1. NbPd$_4$ (I4/m), biaxially strained by -1.5% in the (001) plane, cell otherwise fixed: r²SCAN-L N(E) within ~0.2 eV of E$_F$ 0.753 states/eV per atom, strain energy per atom 9.109 meV per atom, average in-plane stress (tensile positive) -6.466 GPa
2. ordered ZnGeP$_{1.5}$Sb$_{0.5}$ (C2): DFT (PBEsol) lowest optical phonon frequency at Γ (imaginary shown as negative) 73.67 1/cm
3. Ge$_2$MnTe$_4$ (C2/m): r2SCAN meta-GGA cell volume per atom 28 Å³/atom
4. Ba$_2$AuAs (R3m): PET-OMAD-S (machine-learned potential) lowest optical phonon frequency at Γ (imaginary shown as negative) 51.42 1/cm, average lattice thermal conductivity at room temperature 0.742 W/mK, lattice thermal conductivity perpendicular to the c axis at room temperature 0.732 W/mK, lattice contribution to the c-axis thermal conductivity at room temperature 0.760 W/mK, average lattice thermal conductivity of the isotopically pure crystal at room temperature 0.742 W/mK
5. SbP$_3$ (P1): optB88-vdW N(E) within ~0.4 eV of E$_F$ 0.199 states/eV per atom
6. HfSnSe$_2$Te$_2$ (P$\bar{3}$m1): HSE06+D3(BJ) lowest optical phonon frequency at Γ (imaginary shown as negative) 29.69 1/cm
7. Sc$_2$TiRh$_3$ (P4/mmm): r2SCAN meta-GGA ρ$_{ph}$(300 K) in the ab plane 34.99 μΩ·cm, phonon resistivity ρ$_{ph}$ parallel to c at room temperature 21.82 μΩ·cm, dimensionless electron–phonon coupling λ$_{el}$-ph 0.577, electron MFP at room temperature 5.210 nm
8. IBrCl2 (P-1), at 4 GPa: HSE06+D3 theoretical minimum vertical band gap 2.398 eV
9. Zr$_2$Al (I4/mcm), lattice fixed to that of Zr$_2$Si: r2SCAN meta-GGA lowest optical phonon frequency at Γ (imaginary shown as negative) 107.6 1/cm
10. Ca$_2$BiSbO$_6$ (C2/m): mBJ theoretical VBM–CBM gap 3.2 eV
11. InPCl$_6$ (P312): rVV10 (remark: without LO-TO splitting) top zone-centre optical mode 317 1/cm
12. Ca$_2$IrGaN (P4/mmm): PET-OMat-S (machine-learned potential) (remark: without LO-TO splitting) top zone-centre optical mode 832 1/cm
13. Hf$_2$MnIr (I4/mmm): MACE-MPA-0 (machine-learned potential) cell volume per atom 17 Å³/atom
14. V$_3$W$_2$Al (P4/mmm): r2SCAN meta-GGA N(E) within ~0.2 eV of E$_F$ 0.708 states/eV per atom, free-carrier plasma energy averaged over all directions 3.028 eV, intraband plasma frequency ω$_p$ (E ∥ ab) 3.268 eV, c-axis Drude plasma frequency 2.480 eV, product of resistivity and electron mean free path, averaged over directions 16.68 10⁻¹⁶ Ω m², in-plane ρ$_0$ × λ (⊥ c) 14.73 10⁻¹⁶ Ω m²
15. ordered Sn$_{0.75}$Ge$_{0.25}$O$_2$ (Immm): optB88-vdW cell volume per atom 12 Å³/atom
16. Ba$_2$Mg$_2$P$_2$O (I4/mmm): r2SCAN meta-GGA (remark: without LO-TO splitting) top zone-centre optical mode 408 1/cm
17. AgGaGeSe$_4$ (I$\bar{4}$): PET-OMat-S (machine-learned potential) cell volume per atom 26 Å³/atom
18. Ti$_2$PtS$_2$Se$_4$ (P3m1), lattice fixed to that of Sn$_2$PtS$_2$Se$_4$: r²SCAN+rVV10 lowest optical phonon frequency at Γ (imaginary shown as negative) 18.21 1/cm
19. Sn$_2$As$_2$Te$_5$ (P$\bar{3}$m1), (0001) in-plane biaxial strain of -1%: rVV10 strain energy per atom 1.387 meV per atom, average in-plane stress (tensile positive) -0.727 GPa
20. TiPdAu (I4mm): r2SCAN meta-GGA N(E) within ~0.2 eV of E$_F$ 0.461 states/eV per atom, average v$_F$ 4.081 10⁵ m/s
21. Mg3HgO4 (P4/nmm): r2SCAN meta-GGA density ρ 6.331 g/cc, nearest-neighbor distance averaged over all atoms 2.085 Å, lattice parameter along the a axis 3.133 Å, c 18.04 Å, average distance from the Hg site to its 6 nearest neighbors 2.307 Å
22. antiperovskite Ce$_3$InN: r2SCAN meta-GGA magnetic moment per atom 0.6 μ_B/atom
23. ZrCdIn$_2$ (P4/mmm): DFT (PBEsol) elastic constant C$_{33}$ 155.7 GPa, elastic constant C$_{44}$ 49.21 GPa, Poisson's ratio (Voigt–Reuss–Hill average) 0.273, polycrystalline longitudinal sound velocity 4.265 km s⁻¹, v$_t$ (polycrystal) 2.385 km s⁻¹, θ$_D$ from elastic constants 286.7 K
24. Ti$_3$TaC$_2$As$_2$ (P3m1): PET-OMat-S (machine-learned potential) lowest optical phonon frequency at Γ (imaginary shown as negative) 107.5 1/cm